DFT results

Within DFT-PBEsol, MgAgBi (F-43m) is found to have a formation enthalpy of -0.15 eV per atom.